Calculated properties

When an yttrium substitutional on silicon in β-Si<sub>3</sub>N<sub>4</sub> (charge state -1, free-carrier scattering neglected, defect concentration 1 × 10²⁰ cm⁻³, T = 300 K, RTA) is calculated with r2SCAN + T-matrix and Boltzmann transport (remark: this method missed its lab check on dopants that give free carriers; the defect's scattering is probably a little low; this method makes the pure crystal's conductivity far too high), the phonon frequency at 50% cumulative lattice thermal conductivity is 4.0 THz and the MFP below which phonons contribute 50% of the lattice thermal conductivity is 53 nm.
When a chromium substitutional on hafnium in monoclinic HfO<sub>2</sub> (charge +2, spin 1, about C1 symmetry, nucleus: O with 3 Hf at 2.15 to 2.20 Å and 1 O at 2.38 Å, 2.96 Å from the atom with the most spin) is calculated with DD-PBE0 on HSE06 geometries (remark: a lower, rearranged state exists), the isotropic hyperfine parameter a for ¹⁷O is -24.2 MHz, the A<sub>dip</sub>(¹⁷O) (A∥ = A<sub>iso</sub> + 2A_dip) is -60.0 MHz, the C<sub>Q</sub>(¹⁷O) is -12.5 MHz and the Voronoi spin population of the atom is 0.768 electrons.